First-principles data

Al_i in amorphous ZrSiO4, charge q = +1, average of all cells; r2SCAN+rVV10 on r2SCAN geometries (remark: not checked against measurements; a learned potential made the glass; charge or spin leaves the guest in some cells; an electronic state is unsure); activation barrier for moving 10 Å from the ground-state site 3.43 eV
added Cu atom in a-SiN:H (H content 20 at.%), charge q = 0, average of all cells; HSE06 on r2SCAN geometries (remark: not checked against measurements; the glass is a bond-switching model; charge or spin leaves the guest in some cells; the guest binds to a flaw of the glass in some cells); activation barrier for moving 10 Å from the ground-state site 1.44 eV
K_i in amorphous AlN, charge q = +1, average of all cells; DD-PBE0 on r2SCAN geometries (remark: not checked against measurements; a learned potential made the glass; a lower path may be missing); activation barrier for moving 10 Å from the ground-state site 4.44 eV
Mo_i in amorphous TiO2, charge q = +6, average of all cells; r2SCAN+rVV10 on r2SCAN geometries (remark: not checked against measurements; a learned potential made the glass; a saddle is unconfirmed; a lower path may be missing); activation barrier for moving 10 Å from the ground-state site 5.64 eV
an extra Na atom in amorphous In2O3, charge +1, mean over cells; HSE06 on r2SCAN geometries (remark: not checked against measurements; a learned potential made the glass); activation barrier for moving 10 Å from the ground-state site 2.10 eV
interstitial Ca atom in a-SiOₓ (x = 1.5), charge q = +1, average of all cells; r2SCAN+rVV10 on r2SCAN geometries (remark: not checked against measurements; the glass is a bond-switching model; charge or spin leaves the guest in some cells); activation barrier for moving 10 Å from the ground-state site 0.83 eV
one extra La atom in phosphosilicate glass whose P:Si atomic ratio is 1:8, charge q = +1, average of all cells; HSE06 on r2SCAN geometries (remark: not checked against measurements; the glass is a bond-switching model; a lower path may be missing; a saddle is unconfirmed); activation barrier for moving 10 Å from the ground-state site 2.86 eV
added Ni atom in a-SiN:H (H content 20 at.%), charge q = +1, average of all cells; HSE06 on r2SCAN geometries (remark: not checked against measurements; the glass is a bond-switching model); activation barrier for moving 10 Å from the ground-state site 1.49 eV
Al_i in amorphous In2O3, charge q = +3, average of all cells; PBEsol on r2SCAN geometries (remark: not checked against measurements; a learned potential made the glass); activation barrier for moving 10 Å from the ground-state site 2.91 eV
Zn_i in a-C:H with 36 at.% H, charge q = 0, average of all cells; DD-PBE0 on r2SCAN geometries (remark: not checked against measurements; the glass is a bond-switching model; a lower path may be missing); activation barrier for moving 10 Å from the ground-state site 2.17 eV
Rh_i in amorphous Si3N4, charge q = +1, average of all cells; PBEsol on r2SCAN geometries (remark: not checked against measurements; a learned potential made the glass; the guest binds to a flaw of the glass in some cells; a lower path may be missing); activation barrier for moving 10 Å from the ground-state site 3.54 eV
Al_i in amorphous TiSi2O6, charge q = +3, average of all cells; HSE06 on r2SCAN geometries (remark: not checked against measurements; a learned potential made the glass); activation barrier for moving 10 Å from the ground-state site 3.02 eV
Cu_i in amorphous Nb2O5, charge q = +2, average of all cells; HSE06 on r2SCAN geometries (remark: not checked against measurements; a learned potential made the glass); activation barrier for moving 10 Å from the ground-state site 1.19 eV
Mg_i in amorphous Al2O3, charge q = +2, average of all cells; DD-PBE0 on r2SCAN geometries (remark: not checked against measurements; a learned potential made the glass; a lower path may be missing); activation barrier for moving 10 Å from the ground-state site 2.94 eV
an extra K atom in hydrogenated amorphous silicon carbide (SiC:H) with 42% H, charge +1, mean over cells; r²SCAN (remark: not checked against measurements; the glass is a bond-switching model); activation barrier for moving 10 Å from the ground-state site 1.71 eV
Cu_i in amorphous TiO2, charge q = +2, average of all cells; DD-PBE0 on r2SCAN geometries (remark: not checked against measurements; a learned potential made the glass; a lower path may be missing); activation barrier for moving 10 Å from the ground-state site 1.89 eV
an extra Pb atom in porous organosilicate glass (SiCOH) with two methyl groups to three Si, charge +1, mean over cells; r2SCAN+rVV10 on r2SCAN geometries (remark: not checked against measurements; the glass is a bond-switching model; a saddle is unconfirmed); activation barrier for moving 10 Å from the ground-state site 0.78 eV
Cu_i in amorphous InGaZnO4, charge q = +2, average of all cells; DD-PBE0 on r2SCAN geometries (remark: not checked against measurements; a learned potential made the glass; a saddle is unconfirmed); activation barrier for moving 10 Å from the ground-state site 2.28 eV
an extra Ga atom in fluorosilicate glass (SiOF) with 7% F, charge +1, mean over cells; HSE06 on r2SCAN geometries (remark: not checked against measurements; the glass is a bond-switching model; a lower path may be missing); activation barrier for moving 10 Å from the ground-state site 0.88 eV
Rh_i in amorphous SiO2, charge q = 0, average of all cells; PBEsol on r2SCAN geometries (remark: not checked against measurements; a learned potential made the glass); activation barrier for moving 10 Å from the ground-state site 1.33 eV
La_i in amorphous Al2SiO5, charge q = +3, average of all cells; r2SCAN+rVV10 on r2SCAN geometries (remark: not checked against measurements; a learned potential made the glass; a lower path may be missing); activation barrier for moving 10 Å from the ground-state site 4.23 eV
Li_i in amorphous LaAlO3, charge q = +1, average of all cells; PBEsol on r2SCAN geometries (remark: not checked against measurements; a learned potential made the glass); activation barrier for moving 10 Å from the ground-state site 1.50 eV
Al_i in amorphous HfO2, charge q = +3, average of all cells; r2SCAN+rVV10 on r2SCAN geometries (remark: not checked against measurements; a learned potential made the glass; may be too low, as a lower state was found; a lower path may be missing); activation barrier for moving 10 Å from the ground-state site 3.74 eV
Sr_i in amorphous Al2O3, charge q = +2, average of all cells; HSE06 on r2SCAN geometries (remark: not checked against measurements; a learned potential made the glass; a lower path may be missing); activation barrier for moving 10 Å from the ground-state site 4.06 eV